Computed values

- AgGaGeSe$_4$ (I$\bar{4}$): r2SCAN meta-GGA ρ 5.26 g cm⁻³, E$_{hull}$ (compound itself excluded from the hull) -7 meV per atom, cohesive energy of the solid 3.26 eV per atom; vs experiment: AgGaGeSe4 (tetragonal, I-42d): density 5.389 g/cm³ (calculated from X-ray cell)
- NOBr (P2$_1$/c): optB86b-vdW ρ 3.01 g cm⁻³, E$_{hull}$ (compound itself excluded from the hull) 169 meV per atom
- CsHgI3 (C2/m): r²SCAN+rVV10 ρ 5.23 g cm⁻³, E$_{hull}$ (compound itself excluded from the hull) 8 meV per atom, cohesive energy of the solid 2.09 eV per atom
- Cs$_2$ZnZrSe$_4$ (Fddd): r²SCAN+rVV10 ρ 4.37 g cm⁻³, E$_{hull}$ (compound itself excluded from the hull) 37 meV per atom, cohesive energy of the solid 3.90 eV per atom
- NaFe$_4$As$_{12}$ (Im$\bar{3}$): r2SCAN meta-GGA ρ 6.58 g cm⁻³, E$_{hull}$ (compound itself excluded from the hull) 14 meV per atom, cohesive energy of the solid 3.34 eV per atom, N(E$_F$) 0.39 per eV per atom
- Fe$_7$Ni$_2$ (P$\bar{3}$m1): r2SCAN meta-GGA ρ 8.08 g cm⁻³, E$_{hull}$ (compound itself excluded from the hull) 24 meV per atom, cohesive energy of the solid 4.70 eV per atom, N(E$_F$) 0.58 per eV per atom
- CuAlSnS$_4$ (Imma): r2SCAN meta-GGA ρ 4.22 g cm⁻³, E$_{hull}$ (compound itself excluded from the hull) -4 meV per atom, cohesive energy of the solid 3.99 eV per atom; vs experiment: CuAlSnS4 (α, cubic): density 4.08 g/cm³ (direct density measurement)
- K$_2$VS$_2$F (P$\bar{3}$m1): r²SCAN+rVV10 ρ 2.97 g cm⁻³, E$_{hull}$ (compound itself excluded from the hull) 24 meV per atom, cohesive energy of the solid 4.18 eV per atom
- Na4Au3Al (I4/mcm): r2SCAN meta-GGA ρ 6.75 g cm⁻³, E$_{hull}$ (compound itself excluded from the hull) 8 meV per atom, cohesive energy of the solid 2.62 eV per atom, N(E$_F$) 0.27 per eV per atom
- Ta2N (P-3m1): r2SCAN meta-GGA ρ 15.58 g cm⁻³, E$_{hull}$ (compound itself excluded from the hull) 122 meV per atom, cohesive energy of the solid 7.81 eV per atom, N(E$_F$) 0.37 per eV per atom; vs experiment: Ta2N (P63/mmc): cohesive energy 7.98 eV per atom (atomization enthalpy at 298 K, thermochemical cycle); Ta2N (hexagonal): density 15.81 g/cm³
- Re$_4$As$_5$S$_4$ (F$\bar{4}$3m): r2SCAN meta-GGA ρ 8.44 g cm⁻³, E$_{hull}$ (compound itself excluded from the hull) 9 meV per atom, cohesive energy of the solid 4.73 eV per atom, N(E$_F$) 0.21 per eV per atom
- ordered Hg$_{0.5}$Zn$_{0.5}$Se (R3m): r²SCAN+rVV10 ρ 6.89 g cm⁻³, E$_{hull}$ (compound itself excluded from the hull) 43 meV per atom, cohesive energy of the solid 2.46 eV per atom